Computed values

Calculations on an isolated pair of neutral Y and In atoms (lowest electronic state found, relative to the separate atoms) with scalar-relativistic Hartree-Fock (remark: not checked against measurements) yield an interaction energy (1.3 Å apart) of 71.06 eV, an interaction energy (1.4 Å apart) of 49.75 eV, an interaction energy (1.5 Å apart) of 35.15 eV, an interaction energy (1.6 Å apart) of 25.03 eV, an interaction energy (1.8 Å apart) of 12.84 eV and an interaction energy (2 Å apart) of 6.571 eV.
Calculations on the aqueous equilibrium [VO(OH)3] + H2O2 + H2O ⇌ [VO(O2)(OH)(H2O)3] (ligand, in any protonation state: peroxide) with r2SCAN-D4/SMD//B3LYP-D4 with no outer waters (remark: not checked against measurements, and ωB97M-V/SMD's mean absolute error on binding constants is 8.1 log units) yield a log10 of the equilibrium constant at 25 °C of -1.8.
With r2SCAN ΔSCF on r2SCAN+rVV10 geometries, we obtain for a surface W atom (bonded to H and 10 W, and to C of the adsorbate; level with the adsorbate-free surface's top heavy atom; one of 3 alike) beside intact adsorbed (2,4-dimethylpentadienyl)(ethylcyclopentadienyl)ruthenium on W(110) (clean surface) (at a coverage of 0.88/nm²) (remark: its lab check passed, but had no case like this; partly dissociated, with a bond stretched by over 18%) a core-level W 4f7/2 binding energy (from the Fermi level, calibrated to one measured line) of 31.23 eV, a core-level W 4f7/2 binding-energy shift (relative to the substrate's own line) of -0.16 eV, an initial-state part of the W 4f7/2 shift (relative to the substrate's own line) of -0.03 eV and a final-state (screening) part of the W 4f7/2 shift (relative to the substrate's own line) of -0.13 eV.
With rev-vdW-DF2, we obtain for RuO$_{3}$(OH)_ads on ruthenium (10$\bar{1}$1) (remark: a bond is so stretched that an adsorbate may be little more than its pieces) a shortest bond from adsorbate Ru to surface Ru of 2.55 Å, a shortest bond from adsorbate O to surface Ru of 1.86 Å, a longest Ru-O bond length within the adsorbate of 2.08 Å and a O-H bond length within the adsorbate of 0.98 Å.
With B2GP-PLYP-D3(BJ)//ωB97X-D3(BJ), we obtain for the gas-phase dissociative ionization e⁻ + MoCp2H → MoCp2 + H⁺ + 2 e⁻ (remark: not checked against measurements) a thermochemical threshold energy at 0 K of 16.30 eV.
With RPBE//r2SCAN+rVV10, we obtain for the etch step HF(g) → F (on 1 Al) + H (on 1 Al and 2 Ni) (HF breaking its H-F bond) on bare NiAl(110) (0.92 nm² cell) (remark: not checked against measurements) an activation barrier (from the adsorbed state) of 0.21 eV, a transition-state energy (relative to the separated reactants) of 0.25 eV, a reverse barrier of 1.22 eV and an overall barrier (largest rise from any state to a later one) of 0.25 eV.
With PBE0-D3(BJ)/SMD//B3LYP-D4, we obtain for the aqueous cleavage of the Si-F bond of Si(OH)3-F by NH3 (3 further explicit waters, etchant at 1 mol/L, associative path) (remark: this method missed its lab check) a Gibbs energy of the reactant complex relative to the separated reactants (25 °C) of 8.3 kJ/mol, a Gibbs energy of the first transition state relative to the separated reactants (Si-N forms, 25 °C) of 39.9 kJ/mol, a Gibbs energy of the intermediate relative to the separated reactants (adduct, 25 °C) of 17.7 kJ/mol, a Gibbs energy of the second transition state relative to the separated reactants (Si-F breaks, 25 °C) of 69.4 kJ/mol and a Gibbs energy of the product complex relative to the separated reactants (25 °C) of 55.9 kJ/mol.
With optB88-vdW//r2SCAN+rVV10, we obtain for the reaction Ru(EtCp)2 → C14H17Ru* + H* (by C-H scission, on the surface's metal atoms; Ru(EtCp)2 = bis(ethylcyclopentadienyl)ruthenium) at a full inhibitor layer of acetic acid (bound by AcOH → C2H3O2* + ½ H2; 5.6 per nm²), less one molecule per cell, on clean TiN(100) (simulation cell cross-section 1.78 nm²) (remark: not checked against measurements; its electronic state is in doubt; other bonds change too) a reaction energy (from the separated reactants to the adsorbed products) of 0.30 eV.